DFT results

Q: What does r2SCAN give for monoclinic La-Ru-Pd compound La4RuPd (C2/c)?
A: The palladium 4d occupation number per atom is 9.2 and the normalized first moment of the occupied Pd 4d projected density of states about E_F is -3.69 eV.

Task: estimate the r2SCAN+rVV10 result for monoclinic zirconium tin chloride (ZrSn2Cl8) (C2/m).
Answer: zirconium 4d occupation number per atom 2.4, tin 5s occupation number per atom 1.9, barycentre of the filled part of the Sn 5s band referenced to the valence band edge E_v -4.30 eV, tin 5p occupation number per atom 1.3, chlorine 3p occupation number per atom 5.4 and barycentre of the filled part of the Cl 3p band referenced to the valence band edge E_v -2.27 eV

Q: What does r2SCAN give for Ba2Pd4Si3 (Cmce)?
A: The barium 5p occupation number per atom is 5.9, the normalized first moment of the occupied Ba 5p projected density of states about E_F is -13.54 eV, the palladium 4d occupation number per atom is 9.4, the normalized first moment of the occupied Pd 4d projected density of states about E_F is -3.47 eV, the silicon 3p occupation number per atom is 3.1 and the normalized first moment of the occupied Si 3p projected density of states about E_F is -3.10 eV.

Q: What does r2SCAN give for tetragonal Fe-Pd-Ga compound FePdGa2 (P4/mmm)?
A: The gallium 4p occupation number per atom is 2.3 and the normalized first moment of the occupied Ga 4p projected density of states about E_F is -4.28 eV.

Task: estimate the r2SCAN+rVV10 result for Rb2U2S5 (Cmce).
Answer: rubidium 4p occupation number per atom 6.0, barycentre of the filled part of the Rb 4p band referenced to the valence band edge E_v -11.09 eV, uranium 6d occupation number per atom 2.3, uranium 5f occupation number per atom 2.8, barycentre of the filled part of the U 5f band referenced to the valence band edge E_v -0.78 eV and sulfur 3p occupation number per atom 4.6

Task: estimate the r2SCAN+rVV10 result for hexagonal strontium palladium copper antimonide (Sr2PdCuSb2) (P-6m2).
Answer: antimony 5p occupation number per atom 4.4 and normalized first moment of the occupied Sb 5p projected density of states about E_F -2.26 eV

Q: What does r2SCAN+rVV10 give for monoclinic palladium(II) fluoride (PdF2) (P21/c)?
A: The palladium 4d occupation number per atom is 8.4, the barycentre of the filled part of the Pd 4d band referenced to the valence band edge E_v is -1.61 eV, the fluorine 2p occupation number per atom is 5.5 and the barycentre of the filled part of the F 2p band referenced to the valence band edge E_v is -5.20 eV.

Task: estimate the r2SCAN+rVV10 result for C14H16N6NiO4S2 (P-1).
Answer: nitrogen 2p occupation number per atom 3.7, barycentre of the filled part of the N 2p band referenced to the valence band edge E_v -4.69 eV, hydrogen 1s occupation number per atom 0.5, barycentre of the filled part of the H 1s band referenced to the valence band edge E_v -6.99 eV, sulfur 3p occupation number per atom 4.3 and barycentre of the filled part of the S 3p band referenced to the valence band edge E_v -2.02 eV

Q: What does r2SCAN+rVV10 give for trigonal rubidium lithium osmium bromide (RbLiOsBr6) (P312)?
A: The rubidium 4p occupation number per atom is 6.0, the barycentre of the filled part of the Rb 4p band referenced to the valence band edge E_v is -10.55 eV, the osmium 5d occupation number per atom is 6.3, the barycentre of the filled part of the Os 5d band referenced to the valence band edge E_v is -3.26 eV, the bromine 4p occupation number per atom is 5.4 and the barycentre of the filled part of the Br 4p band referenced to the valence band edge E_v is -2.72 eV.

Q: What does r2SCAN+U give for SrCu(TeO3)2 (C2/c)?
A: The copper 3d occupation number per atom is 9.2, the barycentre of the filled part of the Cu 3d band referenced to the valence band edge E_v is -3.58 eV, the tellurium 5s occupation number per atom is 1.3, the barycentre of the filled part of the Te 5s band referenced to the valence band edge E_v is -8.08 eV, the tellurium 5p occupation number per atom is 2.0 and the barycentre of the filled part of the Te 5p band referenced to the valence band edge E_v is -4.03 eV.

Q: What does r2SCAN give for monoclinic strontium platinum silicide (Sr3Pt4Si2) (C2/m)?
A: The platinum 5d occupation number per atom is 9.2, the normalized first moment of the occupied Pt 5d projected density of states about E_F is -3.44 eV, the silicon 3p occupation number per atom is 3.1 and the normalized first moment of the occupied Si 3p projected density of states about E_F is -3.62 eV.

Task: estimate the r2SCAN result for orthorhombic Sr-Cu-Al compound Sr2Cu4Al5 (Fmmm).
Answer: copper 3d occupation number per atom 9.7, normalized first moment of the occupied Cu 3d projected density of states about E_F -3.45 eV, aluminum 3p occupation number per atom 2.7 and normalized first moment of the occupied Al 3p projected density of states about E_F -2.84 eV